Computed values

With r²SCAN+rVV10, we obtain for a free-standing Hf0.5Zr0.5O2 slab (parent phase: polar orthorhombic Pca21, orientation: (010), cation layers: 6) (polar along c, Hf and Zr ordered in alternate layers, after adsorption of 3 H2O on each face of the 27 Å² cell) (remark: not checked against measurements; some molecules are loosely bound and turn easily; sensitive to the arrangement of H) a deviation of the cation interplanar spacing d_1,2 from its bulk value (planes indexed from the higher-vacuum-level surface) of -1.7 %, a deviation of the cation interplanar spacing d_2,3 from its bulk value (planes indexed from the higher-vacuum-level surface) of 0.0 %, a deviation of the cation interplanar spacing d_3,4 from its bulk value (planes indexed from the higher-vacuum-level surface) of -0.4 %, a deviation of the cation interplanar spacing d_4,5 from its bulk value (planes indexed from the higher-vacuum-level surface) of 0.0 % and a deviation of the cation interplanar spacing d_5,6 from its bulk value (planes indexed from the higher-vacuum-level surface) of -1.7 %. Calculations on a free-standing HfO2 slab (parent phase: polar orthorhombic Pca21, orientation: (010), cation layers: 4) (c-axis polarization, substitution of 2 F for one O on both sides of the slab (2 per side, cell area 26 Å²)) with r²SCAN+rVV10 (remark: not checked against measurements; it may have no barrier to the lower form; only metastable) yield a deviation of the cation interplanar spacing d_1,2 from its bulk value (planes indexed from the higher-vacuum-level surface) of 0.5 %. With r²SCAN+rVV10, we obtain for a freestanding (100)-oriented film of GeO2 in the α-PbO2 structure (Pbcn, 6 cation layers thick) (reference cell for hkl: 4.3 × 5.3 × 4.8 Å, adsorbate loading per face: 1 H2O per 25 Å²) (remark: not checked against measurements) a percentage change from bulk in the separation of cation layers 1 and 2 (labelled from the surface inwards, mean of upper and lower faces) of -0.4 %, a percentage change from bulk in the separation of cation layers 2 and 3 (labelled from the surface inwards, mean of upper and lower faces) of -0.2 % and a percentage change from bulk in the separation of cation layers 3 and 4 (labelled from the surface inwards, mean of upper and lower faces) of 0.1 %. With r²SCAN+rVV10, we obtain for an isolated ZnO(0001) slab of 6 cation planes built from the P6_3mc wurtzite phase ((2×2) surface cell, OH⁻ on the positive face and H⁺ on the negative face, 4 of each added per 36 Å²) (remark: not checked against measurements; without spin, though a triplet is lower in r2SCAN+rVV10) a cation interlayer relaxation Δd_1,2 vs. bulk (counted from the P+ surface) of 8.8 %, a cation interlayer relaxation Δd_2,3 vs. bulk (counted from the P+ surface) of 1.9 %, a cation interlayer relaxation Δd_3,4 vs. bulk (counted from the P+ surface) of 0.4 %, a cation interlayer relaxation Δd_4,5 vs. bulk (counted from the P+ surface) of 0.3 % and a cation interlayer relaxation Δd_5,6 vs. bulk (counted from the P+ surface) of 0.1 %. With r²SCAN+rVV10, we obtain for a free-standing ZrO2 slab (parent phase: polar orthorhombic Pca21, orientation: (011), cation layers: 8) (polar c axis, 1 O replaced by N on the positive surface and 1 by F on the negative surface per 38 Å² cell) (remark: not checked against measurements) a cation interlayer relaxation Δd_1,2 vs. bulk (counted from the P+ surface) of -28.5 %, a cation interlayer relaxation Δd_2,3 vs. bulk (counted from the P+ surface) of 12.9 %, a cation interlayer relaxation Δd_3,4 vs. bulk (counted from the P+ surface) of -3.7 % and a cation interlayer relaxation Δd_4,5 vs. bulk (counted from the P+ surface) of 2.9 %.